According to r²SCAN, HfSiSe in P4/nmm has an elastic constant (C11) of 240 GPa, an elastic constant (C12) of 55.8 GPa, an elastic constant (C13) of 33.1 GPa, an elastic constant (C33) of 19.7 GPa, an elastic constant (C44) of 44.4 GPa and an elastic constant (C66) of 105 GPa. According to r²SCAN, Mg₃Zr₂TaN₆ in C2/m has a shear modulus of 145 GPa, a Young's modulus of 351 GPa, a Poisson ratio of 0.21, a density of 6.51 g/cm³, a hydrostatic bulk modulus of 202 GPa and a universal anisotropy index of 0.40. According to r²SCAN, SrMg2Au2 in P4/mmm has a resistivity times mean free path along worst axis of 12.6 ×10⁻¹⁶ Ω m². At the GW (G0W0 from r²SCAN) level, RbSmTe₂ in R-3m (remark: 4f levels left out) shows a calculated least direct gap of 3.47 eV, a quasiparticle weight at valence top of 0.78, a quasiparticle weight at conduction bottom of 0.79, a calculated band gap with spin-orbit coupling of 2.32 eV and a calculated least direct gap with spin-orbit coupling of 3.25 eV. At the r²SCAN+U level, ZnInMoF₆ in P312 shows an electrons per atom (filled shells, Zn 3d) of 10, a band centre from the valence band top (filled shells, Zn 3d) of -5.10 eV, an electrons per atom (filled shells, In 5s) of 1.9, a band centre from the valence band top (filled shells, In 5s) of -1.19 eV, an electrons per atom (filled shells, In 5p) of 0.3 and a band centre from the valence band top (filled shells, In 5p) of -4.80 eV. At the r²SCAN level, Dy₃Ga₅O₁₂ garnet shows a field gradient Vzz (O) of 5.92 ×10²¹ V/m², a field gradient's asymmetry (O) of 0.65, a quadrupole coupling size (O) of 3.67 MHz and a highest NQR line (O) of 1.03 MHz. According to r²SCAN, HoV₆Sn₆ in P6/mmm has a permittivity at 633 nm (ε1) of 2.7 and a permittivity at 633 nm (ε2) of 16. According to r²SCAN+U, SrNi₃Ti₄O₁₂ in Im-3 has a field gradient's asymmetry (Ti) of 0.00, a quadrupole coupling size (Ti) of 0.599 MHz, a highest NQR line (Ti) of 0.128 MHz, a field gradient Vzz (O) of -2.35 ×10²¹ V/m², a field gradient's asymmetry (O) of 0.35 and a quadrupole coupling size (O) of 1.45 MHz. According to r²SCAN, MoCr2MnAl2 in P4mm has a colour CIELAB (L*) of 78, a colour CIELAB (a*) of -1, a colour CIELAB (b*) of 1 and a colour CIELAB (C*) of 1. According to r²SCAN, Sr₂Mg₅Zn₁₂ in R-3m has a states at the Fermi level per eV per atom of its element (Sr 4d) of 0.81 and a states at the Fermi level per eV per atom of its element (Zn 3d) of 0.005. At the r²SCAN level, Sc₆VO₁₂ in R-3 shows a plasma frequency of 0.98 eV, a rms Fermi velocity of 0.98 ×10⁵ m/s, a resistivity times mean free path of 55.2 ×10⁻¹⁶ Ω m², a lowest plasma frequency of 0.97 eV, a highest plasma frequency of 1.00 eV and a resistivity times mean free path along best axis of 54.6 ×10⁻¹⁶ Ω m². At the r²SCAN+U level, Mg₃₀FeSnO₃₂ in P4/mmm shows a mean Bader basin volume (Mg) of 4.5 Å³, a mean Bader basin volume (Fe) of 9.0 Å³, a mean Bader basin volume (Sn) of 14.8 Å³ and a mean Bader basin volume (O) of 14.2 Å³.